1. orthorhombic Al2CuCo in Pmn2_1, no. 31: DFT (PBEsol) lattice constant a 4.136 Å, lattice constant b 4.725 Å, lattice constant c 5.029 Å, density 5.963 g/cm³, mean distance to the nearest neighbour 2.465 Å, shortest distance between two atoms 2.454 Å
2. B2 MnNi (110) surface in Pm-3m, no. 221, 10.1 Å thin film: revPBE density of states within about 0.2 eV of the Fermi level 0.603 states/eV per atom, spin polarisation near the Fermi level -31.51 %, largest spin moment on one atom 3.773 μB
3. orthorhombic YbH2 (110) surface, 4.4 Å thin film: DFT (PBEsol) (remark: 4f levels left out) calculated band gap 2.92 eV
4. triclinic HfSi2GeO8 in P-1, no. 2: DFT (PBE) mean distance from Si to its 6 nearest neighbours 1.835 Å
5. InGaSe2 in P3m1, sheet, 3 layers: rev-vdW-DF2 (remark: doubtful) ionization potential 5.84 eV
6. Sn2GeSe6 in C2/m, sheet, 2 layers: DFT-LDA ionization potential 5.83 eV
7. cubic ReCrCa2O6 in Fm-3m, no. 225: DFT (PBE) (remark: doubtful) volume 11.6 Å³ per atom
8. rhombohedral ordered Mg0.5Hg0.5Se0.5Te0.5 in R3m, no. 160, point defect Tl(Hg), 14.3% Tl substitution: DFT-LDA (remark: doubtful) net spin moment of the cell 0.000 μB, largest spin moment on one atom 0.000 μB
9. orthorhombic MoSeTe in Pnma, no. 62, isolated sheet, thickness 1 layer: PBE+D3(BJ) mean distance to the nearest neighbour 2.628 Å, height between the outermost atoms 4.179 Å, lattice constant a 3.315 Å, lattice constant b 6.020 Å
10. hexagonal WNbTe4 in P-6m2, no. 187, point defect Nb(Te)^× (next to 3 W), cell size N_atoms = 24: rev-vdW-DF2 density of states within about 0.4 eV of the Fermi level 0.529 states/eV per atom
11. WMoCuAl5 in P4/mmm, Hf substituting for W, 1 in 4: DFT (PBEsol) density of states within about 0.4 eV of the Fermi level 0.275 states/eV per atom
12. tetragonal CoLiAs in P4/nmm, no. 129: DFT (PBE) density of states within about 0.2 eV of the Fermi level 0.712 states/eV per atom
13. trigonal PtSnS2Se2 in P3m1, no. 156, point defect P(Se) (site 1 of 4), substituted fraction x = 1/12: DFT (PBE) (remark: doubtful: it includes the strain energy of another functional's geometry) substitution energy 0.66 eV
14. cubic Fe in Fm-3m, no. 225: PBE+rVV10L (remark: doubtful) density of states within about 0.2 eV of the Fermi level 1.676 states/eV per atom, mean Fermi velocity 3.656 10⁵ m/s
15. monoclinic ordered TiSi0.5Ge0.5 in C2/m, no. 12, point defect v(Ge)^×, biaxially strained by +2.4% in the (001) plane (ordered-cell indices), supercell of 36 atoms: DFT (PBE) density of states within about 0.4 eV of the Fermi level 0.696 states/eV per atom
16. trigonal In2Ag (10-11) surface in P-3m1, no. 164, 8.1 Å thin film: DFT (PBE) mean distance to the nearest neighbour 2.859 Å, distance between the film's outermost nuclei 7.609 Å, shortest distance between two atoms 2.783 Å
17. Mg2GeSiO6 in R3, neutral Mg vacancy (site 2 of 2), 40-atom cell: vdW-DF2 net spin moment of the cell 2 μB, largest spin moment on one atom 0.310 μB
18. monoclinic Zr2HfSe5Te in Cm, no. 8: PBE+rVV10L (remark: doubtful: the average over energy may be far from the value at the Fermi level itself, and can even change the other way) density of states within about 0.2 eV of the Fermi level 0.152 states/eV per atom
19. orthorhombic Sn8CuAu in C222, no. 21: DFT (PBE) bulk modulus 52 GPa
20. Bi2Sb2SeTe5 in Cm, neutral Bi-on-Sb antisite (next to 6 Te), 30-atom cell, from the pure elements: DFT-LDA (remark: doubtful: it includes the strain energy of another functional's geometry) formation energy -0.24 eV
21. GaN, (110)-oriented slab, thickness t ≈ 8 Å: WC ionization potential 5.64 eV
22. cubic In2ZnS4 in Fd-3m, no. 227: DFT-LDA calculated band gap 0.99 eV [experimental value: band gap = 2.4 eV (spinel, 80 K, photoluminescence and resonant Raman)]
23. 2H-PbI2, point defect Sb(Pb), doped at 1 in 9, biaxially strained by -0.75% in the (0001) plane: PBE+D3(BJ) substitution energy 2.29 eV
24. Rh2O3 in R-3c: WC calculated smallest direct gap 0.780 eV [experimental value: Rh2O3 (III, Pbca): band gap = 1.2 eV]